First-principles data

S2Zr in P63mc, no. 186, +2% uniaxial strain along [11-20] by rVV10 -> energy relative to the unstrained structure 3.388 meV per atom, uniaxial stress (tension positive) 2.295 GPa
Ca2AuBi in Fm-3m, -2.25% biaxial strain in the (001) plane, other dimensions held by GGA-PBEsol -> energy relative to the unstrained structure 10.70 meV per atom, average of the two in-plane principal stresses (tension taken as positive) -2.956 GPa
fluorite CaF2, -2.25% uniaxial strain along [111] by PET-OMAD-S (machine-learned potential) -> energy relative to the unstrained structure 1.973 meV per atom, uniaxial stress (tension positive) -2.159 GPa
CO3Sr in R3m, no. 160, +2% uniaxial strain along [1-100] by PBEsol+D3(BJ) -> energy relative to the unstrained structure 1.988 meV per atom, uniaxial stress (tension positive) 2.634 GPa
NaO2Y in P63/mmc, no. 194, -1% uniaxial strain along [11-20] by r²SCAN -> energy relative to the unstrained structure 0.921 meV per atom, uniaxial stress (tension positive) -2.119 GPa
Al4As2PSb in I-42m, no. 121, +3% uniaxial strain along [100] by PET-OMat-S (machine-learned potential) -> energy relative to the unstrained structure 4.858 meV per atom, uniaxial stress (tension positive) 2.204 GPa
Be2S4SeZn3 in I-4m2, no. 119, +2.4% shear strain between [100] and [001] by PET-OMat-S (machine-learned potential) -> energy relative to the unstrained structure 1.712 meV per atom, τ_shear 1.249 GPa
CdP2Si chalcopyrite, +1% uniaxial strain along [100] by LDA -> energy relative to the unstrained structure 0.491 meV per atom, uniaxial stress (tension positive) 0.820 GPa
GeLi2S2Se2Sr in C2, no. 5, +1% biaxial strain in the (001) plane by MS0 -> energy relative to the unstrained structure 1.060 meV per atom, average of the two in-plane principal stresses (tension taken as positive) 0.838 GPa
C2HfSi in Pmc21, no. 26, -2.4% biaxial strain in the (001) plane by GGA-PBEsol -> energy relative to the unstrained structure 15.51 meV per atom, average of the two in-plane principal stresses (tension taken as positive) -7.876 GPa
MgN2Sn in I-42d, no. 122, -1% uniaxial strain along [100] by PET-MAD-S 1.6 (machine-learned potential) -> energy relative to the unstrained structure 0.392 meV per atom, uniaxial stress (tension positive) -0.914 GPa
GaIn3PSb3 in Pm, no. 6, +1.5% shear strain between [001] and [010] by GGA-PBEsol -> energy relative to the unstrained structure 0.531 meV per atom, τ_shear 0.375 GPa
orthorhombic LaInO3 in Pnma, -2.25% uniaxial strain along [100] by PET-MAD-S 1.6 (machine-learned potential) -> energy relative to the unstrained structure 3.398 meV per atom, uniaxial stress (tension positive) -3.376 GPa
AgO4PZn in I-4, no. 82, +1.6% biaxial strain in the (001) plane by r²SCAN+D3(BJ) -> energy relative to the unstrained structure 1.052 meV per atom, average of the two in-plane principal stresses (tension taken as positive) 0.767 GPa
scheelite-type O4ScV, +1.5% biaxial strain in the (001) plane, other dimensions held by r²SCAN -> energy relative to the unstrained structure 6.387 meV per atom, average of the two in-plane principal stresses (tension taken as positive) 6.285 GPa
wurtzite CdSe in P63mc, +2% uniaxial strain along [1-100], other dimensions held by r²SCAN -> energy relative to the unstrained structure 2.123 meV per atom, uniaxial stress (tension positive) 1.429 GPa